First-principles data

Nb2V4Si3C3 [C2/c]; r²SCAN; cell volume per atom: 12.0 Å³ per atom
Ag4TeS4 [I4/m]; r²SCAN; mean Bader charge on silver atoms: 0.45 e; mean Bader charge on tellurium atoms: 0.88 e; mean Bader charge on sulfur atoms: -0.67 e
CdCl2-type CdBr2 [R-3m]; r2SCAN+rVV10 shifted to the HSE06 gap; static refractive index n(0): 1.99; electronic dielectric constant: 3.97; n(589 nm): 2.05; optical anisotropy Δn in the long-wavelength limit: 0.031; birefringence (λ = 589 nm): 0.033; Abbe number: 26 [experiment: refractive index 1.866 (at 589 nm, least principal value)]
MnAu3 [P63/mmc]; r²SCAN; mean Bader charge on manganese atoms: 1.10 e; mean Bader charge on gold atoms: -0.37 e
Y4Ni2Zn3 [P2/m]; r²SCAN; modulus of rigidity (G): 30.2 GPa; elastic modulus (E): 78.9 GPa; ν: 0.30; D_calc: 6.01 g/cm3; hydrostatic bulk modulus: 67.1 GPa; universal anisotropy: 0.34
NbVAu [Cm]; r²SCAN; ρλ product along the least favorable axis: 34.0 ×10⁻¹⁶ Ω m²
Rb2CrPu3O12 [C2/m]; HSE06; calculated E_gap: 1.93 eV
Li3CrV2Se6 [C2/m]; r²SCAN; occupation n_3d per Cr atom: 4.7; EF-referenced center of mass of the occupied Cr 3d partial DOS: -2.34 eV; occupation n_3d per V atom: 3.7; EF-referenced center of mass of the occupied V 3d partial DOS: -1.62 eV; occupation n_4p per Se atom: 4.8; EF-referenced center of mass of the occupied Se 4p partial DOS: -2.98 eV
HfMnAl5 [P4/mmm]; r²SCAN; mean local plus induced spin moment per Mn atom: 2.08 Bohr magnetons
Sr3MnN3 [Cmcm]; r²SCAN; hole effective mass along c: 0.79 m0; hole effective mass along the a axis: 1.1 m0; m*h,b: 12 m0
KRh2In9 [P6/mmm]; r²SCAN; minimum rhodium–indium bond distance d_min: 2.58 Å; minimum potassium–indium bond distance d_min: 3.85 Å
Rb2Pa(BO3)2 [R-3m]; r²SCAN; cell volume per atom: 15.3 Å³ per atom
Ba3In2WO9 [P-3m1]; r²SCAN; modulus of rigidity (G): 76.2 GPa; elastic modulus (E): 194 GPa; ν: 0.27; D_calc: 7.42 g/cm3; hydrostatic bulk modulus: 142 GPa; universal anisotropy: 0.01
Ag3ThBr8 [R-3m]; r²SCAN; Curie transition temperature: 81 K; mean-field ordering temperature: 181 K; Curie–Weiss temperature: 174 K; energy width of the spin-wave spectrum: 864 meV
Zr2Co [C2/m]; r²SCAN; electric field gradient Vzz at Co: -4.73 ×10²¹ V/m²; quadrupole asymmetry parameter for cobalt: 0.90; magnitude of the Co quadrupole coupling constant: 48.0 MHz; highest-frequency Co NQR line: 9.39 MHz
Co7B3 [P63mc]; r²SCAN; cell volume per atom: 9.0 Å³ per atom
C13H11NOS [P21]; r2SCAN+rVV10; electron density-of-states effective mass: 4.5 m0; CB effective density of states at 300 K: 2.4e+20 per cm³; energy of the next conduction band above the lowest one: 0.14 eV; effective mass of a hole (m*h): 9.9 m0; hole DOS mass mdh: 11 m0; hole effective density of states (Nv) at 300 K: 9.1e+20 per cm³
Cu2MgMn4(PO4)6 [P1]; r2SCAN+U; relative change in magnetic moment per unit volumetric strain, (dM/M)/(dV/V): 0.12; hydrostatic bulk modulus: 83.5 GPa
Ca3Te2Se [P-3m1]; r2SCAN+rVV10; energy above the convex hull: 18 meV/atom; cohesion energy: 4.44 eV/atom; D_calc: 4.22 g/cm3; DFT+SOC formation energy: -2.038 eV/atom
NiAu2GaO4 [P-3m1]; r2SCAN+U; elastic tensor component C11: 232 GPa; elastic tensor component C12: 118 GPa; elastic tensor component C13: 114 GPa; elastic tensor component C33: 503 GPa; elastic tensor component C44: 33.7 GPa; elastic tensor component C14: -1.5 GPa
Pr4O4(AsO4)Br [P42/m]; r²SCAN; cell volume per atom: 16.8 Å³ per atom
CsMgI3 [P63/mmc]; r2SCAN+rVV10; band gap pressure coefficient: -74.5 meV/GPa; calculated volumetric deformation potential of the energy gap: 1.13 eV; calculated direct band gap deformation potential ∂Eg,dir/∂ln V: 0.85 eV; hydrostatic bulk modulus: 15.2 GPa
YZnAl4 [Cmcm]; r²SCAN; wavelength of the reflectance dip: 620 nm; reflectance at the dip: 65 %
ZrPd2Pt5 [Fmmm]; r²SCAN; mean Bader charge on zirconium atoms: 1.93 e; mean Bader charge on palladium atoms: -0.01 e; mean Bader charge on platinum atoms: -0.38 e
Sr2ZnAs2 [Ibam]; r2SCAN+rVV10 shifted to the HSE06 gap; calculated absorption threshold measured from the band-gap energy: 0.52 eV; direct absorption onset at α = 10 μm⁻¹: 2.43 eV; direct absorption coefficient at 589 nm: 3.3 per μm; ideal solar conversion efficiency of a 0.5 micron thick PV cell without phonon-assisted absorption: 18.2 %
C13H15NO [P-1]; r2SCAN+rVV10; electron effective mass along an axis tilted 22 degrees from [01−1]: 2.0 m0; electron effective mass along an axis tilted 9 degrees from [1−1−1]: 4.2 m0; electron effective mass at 14° from the a axis: 7.4 m0
Ca3Au4Sn4 [Immm], 119Sn Mössbauer parameters; r²SCAN; Sn Mössbauer isomer shift with respect to CaSnO3 or SnO2: 2.11 mm/s; tin quadrupole splitting Δ: -0.41 mm/s; electric field gradient Vzz at Sn: 4.65 ×10²¹ V/m²; quadrupole asymmetry parameter for tin: 0.59
Pt(SO4)2 [C2/m]; r2SCAN+rVV10; elastic tensor component C44: 10.0 GPa; elastic tensor component C55: 22.1 GPa; elastic tensor component C66: 8.1 GPa; elastic tensor component C15: -9.3 GPa; elastic tensor component C25: -1.9 GPa; elastic tensor component C35: -9.9 GPa
KBrCl3 [P1]; r2SCAN+rVV10 shifted to the HSE06 gap; RI at 589 nm (37° from the c axis): 1.60; 589 nm refractive index along an indicatrix axis inclined at 47° to b: 2.06; 589 nm refractive index along an indicatrix axis inclined at 50° to b: 2.42
CaIr3Ge7 [R-3c]; r²SCAN; R(450 nm): 47 %; R(550 nm): 48 %; R(633 nm): 48 %; R(650 nm): 48 %
Mn3(PO4)2 [P21/c]; r2SCAN+U; elastic tensor component C44: 34.7 GPa; elastic tensor component C55: 39.0 GPa; elastic tensor component C66: 42.5 GPa; elastic tensor component C15: 11.7 GPa; elastic tensor component C25: 1.0 GPa; elastic tensor component C35: 5.4 GPa
Y3Mg3Zn8 [Immm]; r²SCAN; cell volume per atom: 19.1 Å³ per atom